a single Co adatom on Cu(111) with In in a quarter of its top layer; r2SCAN+rVV10 (remark: the added element's arrangement is assumed); minimum adatom–Cu distance in the ground-state adsorption geometry 2.39 angstrom; perpendicular height over the clean surface's highest atom, in the most favorable site 1.04 angstrom; Bader charge at the most stable site 0.14 e; abs(ms) of the adatom from Hirshfeld partitioning, lowest-energy adsorption site 2.04 Bohr magnetons
the reaction CH3C(CH2)C(CH2)(CH3)O* → CH3C(CH2)(O)C(CH2)CH2* + H* on Ru(10-11); rev-vdW-DF2 (remark: not checked against measurements); reaction energy E_rxn, non-interacting separate adsorbates -0.49 eV
(Zn, Ti)-codoped w-AlN with Zn on 4.17% and Ti on 4.17% of cation sites, zero stress, one Al₄₄Zn₂Ti₂N₄₈ special quasirandom structure (SQS), single-domain; DFT-LDA (remark: not checked against measurements); C11 380 GPa; C12 146 GPa; C13 118 GPa; C33 348 GPa; C44 109 GPa
gaseous VO(OiPr)2⁻, triplet, anion of: diisopropoxooxovanadium; PBE0-D3(BJ)//ωB97X-D3(BJ) (remark: the singlet is spin-contaminated, so the true gap may differ much); singlet–triplet electronic energy gap (ES − ET) 0.24 eV
tolbachite (CuCl₂); RPBE//rev-vdW-DF2 (remark: not checked against measurements; open d shells are described poorly without a U); formation energy -0.46 eV/atom [measured: formation enthalpy = -223.6 kJ/mol]
gas-phase reaction Ru(dmbd)(CO)2 + Si(NH2)4 → RuH(NHSi(NH2)3)(dmbd)(CO)2, second reactant: a molecular model of an amino group; surface modeled: silicon nitride; dmbd: 2,3-dimethylbutadiene; ωB97M-V//ωB97X-D3(BJ) (remark: not checked against measurements; part of the path wasn't followed, so the barrier may be higher); enthalpy of activation at 298 K (singlet pathway, from separated reactants) 69.3 kJ mol⁻¹
Os-Al compound OsAl (space group No. 221), Os_Al–V_Al defect complex; r2SCAN meta-GGA (remark: this method missed its lab check on diffusion in compounds; its lowest form is Os vacancy plus 2 × Os on Al's site; a lower path may exist; uses lower magnetic states in which it wasn't relaxed); diffusion energy barrier 3.25 eV; activation enthalpy of diffusion, ΔHf + ΔHm, at stoichiometry and 300 °C 5.61 eV; Esp − E_unrec, saddle point minus unreconstructed defect 1.44 eV
SiH₄/C54-TiSi₂(111) (Si termination, N(CH₃)₂ precoverage 3.7 nm⁻²), slab area 1.36 × 10⁻¹⁴ cm² per cell; RPBE//rev-vdW-DF2 (remark: the same calculation in rev-vdW-DF2 missed its lab check on clean surfaces; an adsorbed state may be short-lived; it may split as it lands); adsorption energy, with more negative values meaning stronger binding 0.15 eV
gaseous Pt(SiH3)2(PF3)3; ωB97X-D3(BJ); permanent electric dipole moment (μ) 0.10 D
the gas-phase dissociative electron attachment e⁻ + GaH2(NEtMe) → GaH(NEtMe) + H⁻; PBE0-D3(BJ)//ωB97X-D3(BJ) (remark: not checked against measurements); minimum energy thermochemically required for the reaction at 0 K 2.74 eV
amorphous oxide of In and Ga in the atomic ratio 2:1, 108 O atoms, undefected host, quenched structure no. 2; HSE06 on r2SCAN geometries (remark: such values missed their lab check; a learned potential made the glass); mean absolute ¹⁷O quadrupolar coupling constant C_Q over all sites 3.53 MHz; mean abs(C_Q) of ¹⁷O (45 sites, O–metal CN = 3) 4.86 MHz; mean abs(C_Q) of ¹⁷O (61 sites, O–metal CN = 4) 2.62 MHz
methylated amorphous SiO2 (a model of SiOCH), with 2.8 Si-CH3 and 1.4 OH per nm², (3-aminopropyl)triethoxysilane adsorbed, 1.45 nm² cell; HSE06-D3(BJ)//r2SCAN+rVV10 (remark: not checked against measurements; one patch of a glass that a learned potential made; the slab may have a lower form); adsorption energy for molecular (undissociated) adsorption, negative if favourable -1.56 eV